MgF₂(100) [P4₂/mnm]/Ge₂ON₂(110) [Cmc2₁] interface; r2SCAN+rVV10; work of separation per unit area: 0.82 J m⁻²; minimum interfacial distance: 1.80 Å; interface dipole potential step ΔV: -0.67 eV
Ag₃PS₄(010) [Pmn2₁]/Cd₂GeAs₄(100) [Pnma] interface; r2SCAN+rVV10; work of separation per unit area: 0.58 J m⁻²; minimum interfacial distance: 2.54 Å; interface dipole potential step ΔV: 0.32 eV
ZnSb(010) [Pbca]/KNdTe₂(0001) [R3̄m] interface; r2SCAN+rVV10; work of separation per unit area: 0.27 J m⁻²; minimum interfacial distance: 3.42 Å; interface dipole potential step ΔV: 1.65 eV
ScAlN₂(110) [Pmc2₁] [wurtzite (10-10)]/KErS₂(101̄4) [R3̄m] interface; r2SCAN+rVV10; work of separation per unit area: 0.97 J m⁻²; minimum interfacial distance: 2.23 Å; interface dipole potential step ΔV: -0.10 eV
Ru(0001) on Mo2N(100) (anti-anatase structure); r2SCAN+rVV10 (remark: this method failed its lab check); interface separation energy: 4.34 J m⁻²; work of adhesion Wad (at most 2γ_metal): 4.34 J m⁻²; Young's contact angle: 70 °
Ga(010)–ZnF₂(100) (rutile structure) interface; r2SCAN+rVV10 (remark: this method failed a lab check: a work of adhesion's change between two substrates); interface separation energy: 0.98 J m⁻²; work of adhesion Wad (at most 2γ_metal): 0.98 J m⁻²; Young's contact angle: 105 °
W(111) [Im3̄m]/AgScSe₂(0001) [P3̄m1] interface; r2SCAN+rVV10 (remark: this method failed a lab check: work of separation); work of separation per unit area: 2.23 J m⁻²
Rh(111) [Fm3̄m]/Mg₂Si(111) [Fm3̄m] interface; r2SCAN+rVV10 (remark: this method failed a lab check: work of separation); work of separation per unit area: 2.74 J m⁻²